Calculated properties

amorphous indium gallium zinc oxide with an atomic ratio of In:Ga:Zn = 2:1:3, O atom (bonded to 2 In and 1 Ga; to 2 In, 1 Ga and 1 Zn without the defect; 1.62 Å from the defect) at interstitial H (charge -1; as a hydroxyl; nearest metals Zn at 2.1 Å, Zn at 2.3 Å, Zn at 2.4 Å, In at 2.5 Å and In at 2.7 Å) by LAK on r²SCAN geometries (remark: such values missed their lab check; a learned potential made the glass; the structure isn't a minimum in HSE06; metals trap two of the electrons, and in HSE06 such forms are almost never as stable as charge +1; includes a lasting rearrangement of the glass) → ¹⁷O C_Q -3.65 MHz
α-cristobalite SiO2(101) with 4.9 single silanols per nm², band of the bend of OH bonded to Si (mixed with the Si-O stretch of OH bonded to Si; motion of the slab's own bonds; one mode per cell) at the reacting site before the step O-H* + Hf(NEt2)4 → O-Hf(NEt2)3* + HNEt2, 1.6 nm² cell by rev-vdW-DF2 (remark: such values missed their lab check in r2SCAN+rVV10) → vibrational frequency in the harmonic approximation 976 1/cm
V_Si near the interface of HfO2-capped SiO2 on Si0.75Ge0.25(001) strained to Si, 3.1 Å into the Si0.75Ge0.25 from interface 1, the upper (001) face of Si0.75Ge0.25 against SiO2 by TASK (remark: one site in one model; a metastable level in HSE06; a nearby site is lower; a lower state of another sort isn't counted; the same calculation in HSE06 missed its lab check) → E(0/-1) − EV, with EV of Si0.75Ge0.25 0.31 eV
amorphous Ga-Zn oxide (Ga:Zn = 1:5), O atom (neighbours Zn at 1.92 Å (which has 4 O), Zn at 1.93 Å (4 O), Zn at 2.00 Å (4 O), Zn at 2.03 Å (3 O); 6.33 Å from the defect) at an O vacancy holding one H (charge 0; as H on metal; the missing O was bonded to 2 Ga and 1 Zn; nearest metals Ga at 1.9 Å, Ga at 2.1 Å, Zn at 2.5 Å, Zn at 2.8 Å and Zn at 2.8 Å) by LAK on r²SCAN geometries (remark: a learned potential made the glass; it may ionize in a larger cell; this form is never the stable one in HSE06) → s-orbital spin population in the atom's PAW sphere 0.008 electrons, p-orbital spin population in the atom's PAW sphere 0.045 electrons
amorphous gallium zinc oxide with an atomic Ga:Zn ratio of 5:1, Ga atom (bonded to 4 O; 3.76 Å from the defect) at an O vacancy with two H 2.7 and 4.2 Å away (charge +2; as one H on metal and a hydroxyl; the missing O was bonded to 3 Ga; the metals nearest to the vacant site are Ga at 2.0 Å, Ga at 2.1 Å, Ga at 2.4 Å, Ga at 2.8 Å and Ga at 3.4 Å) by LAK on r²SCAN geometries (remark: such values missed their lab check; a learned potential made the glass) → ⁷¹Ga QCC (C_Q) -8.7 MHz
reaction Ru(C2H5)Cp(CO)2* → Ru(C2H5)Cp(CO)* + CO* on Ru(0001) precovered with 10.1 O per nm², 1.59 nm² cell by harmonic transition-state theory on RPBE//rev-vdW-DF2 (remark: may be too fast, as any rise to the separated fragments isn't counted; the reactant is unbound in this method, so this means little) → log10 of the forward rate coefficient in s⁻¹ at 200 °C 11.0, log10 of the forward rate coefficient in s⁻¹ at 300 °C 11.3, log10 of the forward rate coefficient in s⁻¹ at 400 °C 11.5
bare TiSi2 (001) substrate (C54 phase), Ru atom (bonded to 4 C, and to 2 Si and 2 Ti of the surface) of intact adsorbed RuCp2, coverage 0.64 per nm² by r²SCAN+rVV10 (remark: the thin slab distorts; the surface is metastable, as it has a lower form; partly dissociated, with a bond stretched by over 18%; a bond of the surface opens) → height h above the top non-H atom of the adsorbate-free slab 1.7 angstrom
GaN (0001) growth surface, 2×2, with N adatoms and H surface coverage, reaction Zn(C2H5)2(g) + H* → ZnC2H5* + C2H6(g) (exchange with a surface group; the molecule's C atom bonds to the surface group's H atom, and the rest of the molecule stays on the surface) at a surface N adatom, 1.05 nm² cell by HSE06-D3(BJ)//r²SCAN+rVV10 (remark: not checked against measurements) → ΔE_ads before reaction (negative if bound) -0.82 eV, reaction energy ΔE, separated reactants → separated products -0.98 eV, reaction energy from separated reactants to adsorbed products, before desorption -1.33 eV, desorption energy of the gas-phase product 0.35 eV
the gas-phase abstraction Ta(CH3)3Cl2 + CH3 → Ta(CH2)(CH3)2Cl2 + CH4 by CCSD(T)//ωB97X-D3(BJ) (remark: the same calculation in ωB97M-V missed its lab check on transition metals' reaction enthalpies) → reaction enthalpy ΔHr (298 K) -28.7 kJ/mol
clean Mo(110), surface Mo atom (bonded to 10 Mo, and to Al of the adsorbate; 0.1 Å below the adsorbate-free surface's top heavy atom) beside the adsorbed product of the step AlHMe2 → AlMe2* + H*, coverage 0.89 per nm² by r²SCAN on r²SCAN+rVV10 geometries (remark: the product may have lower forms) → ground-state Bader charge of Mo -0.37 e, Mo Bader charge (core-hole state, incl. hole charge) -0.81 e
Cp/Rh(100), 1.82 nm² cell by RPBE//rev-vdW-DF2 (remark: not checked against measurements; a forced packing, past saturation) → average formation energy per adsorbed species at 3.9 per square nanometre, relative to CH4 and H2 in the gas phase 6.29 eV
monoclinic HfO2 (P21/c), In on Hf's site next to In on Hf's site, charge -1, spin 1/2, about C1 symmetry, nucleus: Hf with 7 O at 2.01 to 2.26 Å, 3.65 Å from the atom with the most spin by r²SCAN on HSE06 geometries (remark: this charge is never the stable one) → net unpaired spin inside the atomic Voronoi polyhedron -0.002 electrons
amorphous gallium zinc oxide with an atomic Ga:Zn ratio of 2:1, Ga atom (with a share of the trapped electrons; neighbours O at 1.90, 1.92 and 1.94 Å; nearest metal Zn at 2.35 Å; 1.39 Å from the defect) at an O vacancy with one H 4.1 Å away (charge -1; as H on metal; the missing O was bonded to 2 Ga and 1 Zn; the metals nearest to the vacant site are Zn at 1.3 Å, Ga at 1.4 Å, Ga at 2.5 Å, Ga at 3.3 Å and Ga at 3.7 Å) by HSE06 on r²SCAN geometries (remark: such values missed their lab check; a learned potential made the glass; metals trap two of the electrons; includes a lasting rearrangement of the glass) → ⁷¹Ga QCC (C_Q) -28.3 MHz, asymmetry ηQ of the quadrupole coupling tensor 0.12
GaAs, Be–As defect pair (BeGa–AsGa), charge 0, spin 1/2, about Cs symmetry, nucleus: As with 1 Be at 2.29 Å, 2 Ga at 2.47 Å and 1 As at 2.54 Å, 4.31 Å from the atom with the most spin by PBEsol on HSE06 geometries → arsenic-75 quadrupolar coupling constant CQ 137 MHz, net unpaired spin inside the atomic Voronoi polyhedron 0.148 electrons
the reaction ScCp2Cl(g) + 5 Al(CH3)3(g) + 1/2 H2(g) → Al3Sc(s) + AlCp(g) + AlCl(g) + CpH(g) + 15 CH3(g) by RPBE//rev-vdW-DF2 (remark: this method missed its lab check, putting depositions too far uphill) → ΔEel for the reaction 28.20 eV, Gibbs free energy change at 200 °C for gaseous reactants and products each at 1 bar 19.57 eV, Gibbs free energy change at 300 °C for gaseous reactants and products each at 1 bar 18.04 eV, Gibbs free energy change at 400 °C for gaseous reactants and products each at 1 bar 16.54 eV
amorphous In-Ga-Zn oxide (In:Ga:Zn = 3:2:1), O atom (bonded to 3 In and 1 Ga; 2.73 Å from the defect) at an O vacancy holding two H (charge 0; as two H on metals; the missing O was bonded to 2 In and 1 Ga; nearest metals Ga at 2.0 Å, In at 2.0 Å, In at 2.2 Å, Ga at 3.2 Å and Ga at 3.4 Å) by r2SCAN meta-GGA (remark: such values missed their lab check; a learned potential made the glass) → ¹⁷O C_Q 2.65 MHz, asymmetry ηQ of the quadrupole coupling tensor 0.64
AlN, Zr-on-Al substitution (ZrAl), charge -1, spin 1, about C3v symmetry, nucleus: N with 3 Al at 1.83 to 1.86 Å and 1 Zr at 2.14 Å, 2.14 Å from the atom with the most spin, mean of 3 alike by HSE06 hybrid DFT → isotropic hyperfine parameter A_iso of ¹⁴N -0.66 MHz, ¹⁴N dipolar HFCC A_dip (A∥ = A_iso + 2A_dip) 1.04 MHz, e²Qq/h (¹⁴N) -0.80 MHz, asymmetry of the EFG tensor 0.33, net unpaired spin inside the atomic Voronoi polyhedron 0.077 electrons, p-orbital spin population in the atom's PAW sphere 0.010 electrons
V_O + 2H defect complex in low-density amorphous InGaZnO4 (4.75 g cm⁻³) by HSE06 (relaxed in HSE06) (remark: a learned potential made the glass; not checked against measurements; a larger cell would probably lower r2SCAN's barrier at some sites) → RMS deviation from the site average of the lowest one-jump barrier in charge state 0, from two M–H to one M–H and one OH (M = metal) 0.39 eV
product complex of the gas-phase ligand exchange Zr(N(CH3)2)4 + AlH3 → ZrH(N(CH3)2)3 + AlH2(N(CH3)2), singlet by ωB97X-D3(BJ) → Al–N distance (bond formed in the reaction) 1.92 angstrom, Mayer bond order for the aluminum–nitrogen bond established in the course of the reaction 0.66
WSi2 (I4/mmm), self-supporting film (orientation (110), thickness 2.95 nm), 13 atomic layers, 300 K, current along [1-10] by r2SCAN meta-GGA (remark: not checked against measurements) → ballistic conductance per unit width 8.41 G₀/nm, specific ballistic conductance Gb/A 0.221 ×10¹⁵ S/m², ballistic conductance per unit area relative to bulk 1.68, CRTA conductivity divided by the bulk value at identical τ 0.831
aqueous oxidation of the Si-C bond of Si(OSiH3)(OH)2-CH3 (a cluster model of a low-k organosilicate) by peracetic acid, 3 further explicit waters, etchant at 1 mol/L, multistep oxidation by ωB97M-V/C-PCM//B3LYP-D4 (remark: this method missed its lab check; the change with temperature is unreliable; B3LYP-D4 and ωB97M-V disagree, so the saddle may be misplaced; probably too high, as this functional overestimates saddles with a long O-O bond) → log10 of the reaction rate per bond in 1/s from the Eyring equation at 80 °C with 1 M etchant -13.7
Si dangling bond bonded to two O atoms and one Si atom near the interface between SiO2 and Si(110), 1.4 Å into the amorphous SiO2 from interface 1, total charge 0, reaction: among the atoms of Si• + H2S, a step that breaks S-H and forms Si-H by HISS + transition-state theory with a kT/h prefactor (remark: one path at one site in one model; a more direct path may be much lower; the reactants have a lower arrangement; not checked against measurements) → log10 of the forward rate constant (s⁻¹) from the ZPE-corrected barrier at 125 °C 10.6, log10 of the forward rate constant (s⁻¹) from the ZPE-corrected barrier at 400 °C 11.8
Fe_4 cluster on an h-BN monolayer, unreacted with the surface by r²SCAN+rVV10 (remark: this method missed its lab check; the flat form isn't level) → energy of the heaped or upright form relative to the flat-lying form -0.65 eV
InGaAs2, struck Ga lattice atom, CuAu-ordered zinc blende structure, bonded to 4 As, 144-atom cell at 0 K, kicked along [-0.75 1 0.93], 65° from pointing at a bonded neighbour, on a line that passes 2.0 Å from the In atom 3.6 Å ahead, one trajectory after a recoil of 8.29 eV by r²SCAN molecular dynamics → kinetic energy of the primary knock-on atom at 653.15 fs 0.02 eV